Computed values

With SG4, we obtain for rhombohedral KGeP [R3m] a harmonic mean of the directional hole effective masses of 0.331 mₑ, a Voigt–Reuss–Hill shear modulus of 26.97 GPa, an E_Hill of 66.09 GPa, a C11 of 90.39 GPa and a C12 of 23.10 GPa. Calculations on Li2TiF6 [P-31m] with r2SCAN+rVV10 yield a harmonic mean of the directional hole effective masses of 2.130 mₑ. With r²SCAN, we obtain for monoclinic RbTlIn2Cl4 [P2/m] (remark: doubtful) a harmonic mean of the directional hole effective masses of 0.451 mₑ. With GGA-PBEsol, we obtain for trigonal Cd6Zn2SSe7 [P3m1] a harmonic mean of the directional hole effective masses of 0.215 mₑ. Calculations on tetragonal BeCdZn2Te4 [P-4m2] with mTASK yield a harmonic mean of the directional hole effective masses of 0.296 mₑ. With r²SCAN, we obtain for monoclinic BaAg2SiSe3S [Cm] a harmonic mean of the directional hole effective masses of 0.462 mₑ, a frequency of the highest optical mode at Γ in the computed cell of 495.1 cm^-1 and an energy of mixing ΔE_mix (reference states: BaAg2SiSe4 and BaAg2SiS4, both in space group I-42m) of 3.764 meV per atom. Calculations on monoclinic CsRb2AuC4N4 [Cc] with r2SCAN+D3(BJ)-ATM (remark: doubtful) yield a harmonic mean of the directional hole effective masses of 7.955 mₑ. With GGA-PBEsol, we obtain for MgHg2ZnS4 [R3m] a harmonic mean of the directional hole effective masses of 0.210 mₑ, a Voigt–Reuss–Hill shear modulus of 18.48 GPa, an E_Hill of 50.45 GPa, a C11 of 91.01 GPa and a C12 of 48.51 GPa. Calculations on triclinic AlPOS3 [P1] with GGA-PBEsol (remark: doubtful: two programs disagree under PBEsol) yield a harmonic mean of the directional hole effective masses of 1.383 mₑ. With r2SCAN+rVV10, we obtain for BaY2O4 [Cmcm] (remark: doubtful) a harmonic mean of the directional hole effective masses of 2.538 mₑ. Calculations on rhombohedral Na5CuSbAs [R3m] with r2SCAN+D3(BJ)+SOC yield a harmonic mean of the directional hole effective masses of 0.477 mₑ. With r2SCAN+D3(BJ), we obtain for orthorhombic RbNa2AgSO [Pmn21] (remark: doubtful) a harmonic mean of the directional hole effective masses of 2.282 mₑ. With TPSS, we obtain for orthorhombic Al2In2BiAsSb2 [Fmm2] (remark: doubtful: the gap is so narrow that the bands may be inverted) a harmonic mean of the directional hole effective masses of 0.058 mₑ. Calculations on rhombohedral MgBiO3 [R-3] with BEEF-vdW yield a harmonic mean of the directional hole effective masses of 1.821 mₑ, a Voigt–Reuss–Hill shear modulus of 63.27 GPa, an E_Hill of 159.3 GPa, a C11 of 208.7 GPa and a C12 of 74.10 GPa. Calculations on trigonal CdZn2S2Te [P3m1] with TASK yield a harmonic mean of the directional hole effective masses of 0.335 mₑ. Calculations on rhombohedral aluminum monoxycarbide [R-3m] with GGA-PBEsol yield a harmonic mean of the directional hole effective masses of 0.619 mₑ, a Voigt–Reuss–Hill shear modulus of 128.7 GPa, an E_Hill of 316.4 GPa, a C11 of 387.8 GPa and a C12 of 116.0 GPa. Calculations on In4P2AsSb [I-42m] with r²SCAN yield a harmonic mean of the directional hole effective masses of 0.073 mₑ. Calculations on trigonal LuHfSbO6 [P312] with r²SCAN (remark: doubtful: two programs disagree under PBEsol) yield a harmonic mean of the directional hole effective masses of 2.680 mₑ. Calculations on K2CaGeO4 [I-4] with BLYP+U (remark: doubtful: it relaxed to a cell whose proportions differ from the given one's by over 8%) yield a harmonic mean of the directional hole effective masses of 4.475 mₑ. Calculations on monoclinic Be4SiC3N8 [C2] with mBJ yield a harmonic mean of the directional hole effective masses of 1.924 mₑ. Calculations on monoclinic LaNbS4 [P2/c] with GGA-PBEsol (remark: doubtful) yield a harmonic mean of the directional hole effective masses of 0.664 mₑ. With AM05, we obtain for monoclinic YMoN3 [P21/m] (remark: doubtful) a harmonic mean of the directional hole effective masses of 0.718 mₑ. With r2SCAN+D3(BJ), we obtain for ScBiO2I2 [P4mm] (remark: doubtful) a harmonic mean of the directional hole effective masses of 0.588 mₑ. With r²SCAN, we obtain for rhombohedral HgPb3STe3 [R3m] a harmonic mean of the directional hole effective masses of 0.253 mₑ.